formula  space group  system  method  remark  result
layered perovskite TiLaNaO4(102) surface  -  Na termination above O, from the bulk band edges  HSE  -  IP 6.11 eV
Sn9TiO20(010) surface  C2/m  5 O termination above TiSn9O10, from the bulk band edges  r²SCAN  -  conduction band minimum below the vacuum level 5.94 eV
BeZnSi2N4  I-4  Ni_Zn defect, growth conditions giving the lowest defect formation energy  r²SCAN with HSE06 band edges  -  defect formation energy at mid-gap 1.69 eV
CoSc(110) surface  Pm-3m  CoSc termination above CoSc  r²SCAN  -  γ_surf 1.98 J/m2
magnesium tantalate  Pbcn  N_O defect, Wyckoff position 8d at (0.24, 0.37, 0.42)  r²SCAN with HSE06 band edges  -  ZPL energy for electron capture by the 0 charge state 3.48 eV; relaxation energy for electron capture in charge state 0 1.23 eV; ⟨ħω⟩ (e⁻ capture, initial q = 0) 56 meV; lower limit of the Huang-Rhys parameter for electron capture at q = 0 21.8; classical barrier for nonradiative electron capture in the 0 charge state 1.03 eV; free-to-bound emission peak (radiative electron capture, initial q = 0) 2.25 eV
BaLa2PtO5  P4/mbm  (101) surface, ending in La over 2 O, from the bulk band edges  HSE  -  conduction band minimum below the vacuum level 0.82 eV
LaBN2(001) surface  P-1  LaN termination above N, from the bulk band edges  HSE  -  conduction band minimum below the vacuum level 0.15 eV
Ni0.492Co0.508  Fm-3m  random alloy  r²SCAN  -  average sphere-integrated spin moment magnitude per Co atom 1.98 μB; average sphere-integrated spin moment magnitude per Ni atom 0.76 μB
Dy2OS2  Pnma  N on O's site, in the growth that favours it most  r²SCAN with HSE06 band edges  -  formation energy at the VBM for charge state 0 1.77 eV; formation energy at the VBM for charge state -1 2.61 eV
aluminum nitride  -  Zn_Al-Si_Al pair  HSE  shallow levels aren't counted  maximum stable defect charge q 1 e; minimum stable charge 0 e
CuCsS4  P212121  V_Cs defect  r²SCAN+rVV10 with HSE06 band edges  further charges may be stable  E(0/1-) - E_VBM 0.26 eV; E_CBM - E(0/1-) 2.59 eV
NiLaSi  I41md  Ni–Si exchange defect, charge: 0  r²SCAN  -  close anti-site pair energy 0.76 eV
Rh2BaGe2(103) surface  I4/mmm  Rh termination above Ge  r²SCAN  -  isotropic surface stress f (tensile positive) 0.0 N/m
Ni7Zr2(110) surface  C2/m  Ni termination above 2 Ni  r²SCAN  -  work function 4.82 eV
FeSc3Si3(001) surface  C2/m  ScSi termination above Sc  r²SCAN  -  Δz of surface Sc (positive away from the slab center) -0.02 Å; Δz of surface Si (positive away from the slab center) 0.06 Å
BeGeN2  Pna21  N_i defect, assuming phase equilibrium with the bulk decomposition products  r²SCAN with HSE06 band edges  -  defect formation energy at mid-gap 6.14 eV